| formula | space group | case | theory | result |
|---|---|---|---|---|
| CdZn3Se4 | Pmm2 | neutral Zn-on-Cd antisite, 32-atom cell, from the pure elements | GGA-PBEsol | formation enthalpy -0.21 eV |
| UTcC2 | Pnma | (001) surface, 5.5 Å film | MS-PBEl | work function φ 4.60 eV |
| Al3Hf2Ru | P63/mmc, No. 194 | - | HSE | theoretical bandgap 0.00 eV |
| La3Zn2 | I4/mmm | (101) surface, 11.0 Å film | GGA-PBEsol | work function φ 3.33 eV |